Calculated properties

- C11H12O3 (P21): r2SCAN + SOC valence-band spin splitting 1 meV, spin splitting of the conduction band 0.00 meV
- RhCu₃Al₆ (Pnnm, No. 58): r2SCAN Cu–Al nearest-neighbor distance 2.47 Å, Rh–Al nearest-neighbor distance 2.49 Å
- KPbHF₆ (P1, No. 1): r2SCAN energy above hull (E_hull) 47 meV/atom, cohesive energy (E_coh) 3.48 eV per atom, theoretical density 4.39 g/cm^3, formation energy E_f calculated with spin–orbit coupling (SOC) -2.193 eV per atom
- Tm2Co2Al (Immm): r2SCAN Tm 5d partial density of states at the Fermi level per eV per Tm atom 0.57, Co 3d partial density of states at the Fermi level per eV per Co atom 0.75, Al 3p partial density of states at the Fermi level per eV per Al atom 0.57
- Ca₃Zn₄Ge₄ (Immm, No. 71): r2SCAN mean net atomic charge of Ca from Bader analysis 1.36 e, mean net atomic charge of Zn from Bader analysis 0.07 e, mean net atomic charge of Ge from Bader analysis -1.09 e
- Ti₄TaB₆ (Cmmm, No. 65): r2SCAN elastic stiffness constant C44 216 GPa, elastic stiffness constant C55 262 GPa, elastic stiffness constant C66 220 GPa
- As2O3 (C2): HSE06 calculated electronic band gap 4.52 eV; vs experiment: As2O3 (phase not stated): band gap = 4.0 eV
- perovskite-type GdRh₃B: r2SCAN elastic stiffness constant C11 349 GPa, elastic stiffness constant C12 113 GPa, elastic stiffness constant C44 74.0 GPa
- PuH₂Br (R-3m, No. 166): HSE06 calculated min. direct gap 3.22 eV
- La3Cu3Zn8 (Immm): r2SCAN interband contribution to ε2 at 3 eV 9.0, interband contribution to ε2 at 5 eV 7.6
- Hf3GeO8 (P-43m): GW (G0W0 from r2SCAN) calculated electronic band gap 6.57 eV
- Li₂In(HPO₄)(PO₄) (P2₁, No. 4): r2SCAN phosphorus 3p occupation number per atom 1.1, centre of gravity of the occupied P 3p states with respect to the top of the valence band -4.85 eV, oxygen 2p occupation number per atom 5.1, centre of gravity of the occupied O 2p states with respect to the top of the valence band -2.60 eV
- LaNi₂ZnAl₄ (Immm, No. 71): r2SCAN lanthanum 5d occupation number per atom 2.3, occupied La 5d band centre relative to EF -2.28 eV, lanthanum 4f occupation number per atom 0.2, occupied La 4f band centre relative to EF -1.50 eV, nickel 3d occupation number per atom 8.9, occupied Ni 3d band centre relative to EF -2.16 eV
- Li₂Co₃F₈ (C2/m, No. 12): r2SCAN+U energy above hull (E_hull) 60 meV/atom, theoretical density 3.80 g/cm^3
- Sr₃Ni₂Ir₇ (R-3m, No. 166): r2SCAN color coordinate L* 86, CIELAB a* -2, color parameter b* 1, chroma C* 2
- Ag₃(PO₄)₂ (P-1, No. 2): HSE06 maximum magnitude of the atomic-sphere moment μ(Ag) 0.52 μB
- LaYCr₂O₈ (I-4m2, No. 119): r2SCAN+U Cr–O nearest-neighbor distance 1.69 Å, Y–O nearest-neighbor distance 2.36 Å, La–O nearest-neighbor distance 2.42 Å
- C₅H₆BiCl₄N (Cc, No. 9): r2SCAN+rVV10 electron m* at 8° relative to the a–b plane normal 6.8 m0, electron effective mass me* at 8° from a 30 m0
- BaZn₂(AsO₄)₂ (R-3, No. 148): r2SCAN unsigned quadrupole coupling constant (QCC) of Zn 2.66 MHz, maximum zinc nuclear quadrupole resonance (NQR) frequency 0.798 MHz, EFG tensor eigenvalue Vzz for As -6.77 ×10²¹ V/m², asymmetry parameter η of the As EFG tensor 0.00, unsigned quadrupole coupling constant (QCC) of As 50.9 MHz, maximum arsenic nuclear quadrupole resonance (NQR) frequency 25.5 MHz
- Sr₂Ir₃AuSn₄ (P-4m2, No. 115): r2SCAN cell volume per atom 23.0 A^3/atom
- MnCuAu₅ (P4/mmm, No. 123): r2SCAN unsigned quadrupole coupling constant (QCC) of Cu 4.66 MHz, maximum copper nuclear quadrupole resonance (NQR) frequency 2.33 MHz
- YCuAl (P-62m, No. 189): r2SCAN shear modulus G 46.9 GPa, modulus of elasticity 120 GPa, ν 0.27, theoretical density 5.22 g/cm^3, bulk modulus B 87.8 GPa, elastic anisotropy (universal index) 0.52
- PdPt₂Au (R-3m, No. 166): r2SCAN abs(m_spin) on Pd (SOC) 0.21 μB, abs(m_spin) on Pt (SOC) 0.09 μB, total spin magnetic moment with spin-orbit coupling 0.38 μB per formula unit
- LaAlTe₃ (Pnma, No. 62): r2SCAN+rVV10 mean net atomic charge of La from Bader analysis 1.73 e, mean net atomic charge of Al from Bader analysis 1.87 e, mean net atomic charge of Te from Bader analysis -1.20 e
- gallia (Ga₂O₃) (R3m, No. 160): r2SCAN + SOC valence-band spin splitting 0.00 meV, spin splitting of the conduction band 0.00 meV
- AgAuIn2 (Amm2): r2SCAN Bader volume averaged over Ag sites 20.3 Å^3, Bader volume averaged over Au sites 23.8 Å^3, Bader volume averaged over In sites 20.1 Å^3
- Li2(SH)(SeH) (Pm): r2SCAN shifted to the HSE06 gap long-wavelength refractive index 1.80, optical permittivity ε_opt 3.24, real refractive index (589 nm) 1.84, Δn (long-wavelength limit) 0.073, refractive-index anisotropy at 589 nm 0.074, Abbe value 29
- ScCuZn₄ (Pmma, No. 51): r2SCAN Bader volume averaged over Sc sites 12.1 Å^3, Bader volume averaged over Cu sites 15.0 Å^3, Bader volume averaged over Zn sites 16.1 Å^3
- HfPtCu4 (F-43m): r2SCAN calculated electronic band gap 0.00 eV
- W₄Al₁₁ (P-1, No. 2): r2SCAN tungsten 5d occupation number per atom 5.4, occupied W 5d band centre relative to EF -2.26 eV, aluminum 3p occupation number per atom 2.1, occupied Al 3p band centre relative to EF -3.83 eV
- Na₂Pb₂InBr₇ (Imm2, No. 44): r2SCAN+rVV10 EFG tensor eigenvalue Vzz for In 0.82 ×10²¹ V/m², asymmetry parameter η of the In EFG tensor 0.44, unsigned quadrupole coupling constant (QCC) of In 15.3 MHz, maximum indium nuclear quadrupole resonance (NQR) frequency 2.51 MHz
- IrTe2Br (R3m): r2SCAN+rVV10 shifted to the HSE06 gap calculated absorption onset relative to the band gap 0.93 eV, photon energy hν at the 10 per micron onset of direct absorption 1.94 eV, direct-transition absorption coefficient α(589 nm) 31 per μm, theoretical maximum power conversion efficiency of a 0.5 μm thick solar cell from direct absorption 10.1 %